Computed values

Sn3Si5 (space group R3m), +1.6% biaxial strain in the (0001) plane by MACE-MPA-0 (machine-learned potential) -> strain energy 5.010 meV per atom, average in-plane stress (tensile positive) 1.905 GPa
WSO6 (space group I4/mmm), at 7.5 gigapascals by DFT-PBEsol -> electron effective mass 0.45 mₑ
ScInGaAlO6 (space group R3), (0001) biaxial strain, ε = +3% by GW (G₀W₀@PBE) -> theoretical minimum direct band gap 4.257 eV
CdSnO3 (space group C2/m), +0.8% biaxial strain in the (100) plane by DFT-PBEsol -> longest O–neighbour distance in the first coordination sphere 2.285 angstrom, strain along the (100) plane normal -0.579 %
PbTiS3 (space group Pm-3m), at 3 gigapascals by DFT (r2SCAN) -> unit-cell parameter a 4.707 angstrom, theoretical density 5.592 g cm⁻³, mean nearest-neighbour distance 2.549 angstrom, shortest Pb nearest-neighbour distance 3.328 angstrom, longest Pb–neighbour distance in the first coordination sphere 3.328 angstrom, ΔV/V0 -3.268 %; vs experimental value: PbTiS3 (tetragonal) at ambient pressure: density = 5.74 g/cm³ (calculated from X-ray cell)
BiAlO3 (space group I4/mcm) by DFT (LDA) (remark: doubtful: it includes the strain energy of another functional's geometry) -> E_form -2.40 eV atom⁻¹
Mo4BCP2 (space group P-3m1) by SevenNet-0 (machine-learned potential) -> average volume per atom 12.9 Å³ per atom
In4Ga2PAs5 (space group P3m1), at 3 GPa by DFT (LDA) -> average volume per atom 24.3 Å³ per atom
HgRuP2 (space group R3m) by rev-vdW-DF2 -> N(E) within ~0.2 eV of EF 0.787 states/eV per atom, average band velocity magnitude at EF 3.760 10⁵ m/s
In3Ga4AlAs8 (space group Pm), (001) biaxial strain, ε = +2% by PBE0 -> theoretical minimum direct band gap 1.119 eV
PbTi2SnO6 (space group P4/mmm), at 12 gigapascals by DFT-PBE -> average volume per atom 11.7 Å³ per atom
SnSiO4 (space group Pc) by DFT-PBEsol -> Voigt–Reuss–Hill shear modulus 22.91 GPa, E_VRH 56.31 GPa, isotropic Poisson ratio (VRH) 0.229, polycrystalline longitudinal sound velocity 4.112 km/s, transverse elastic wave velocity in the polycrystal 2.439 km/s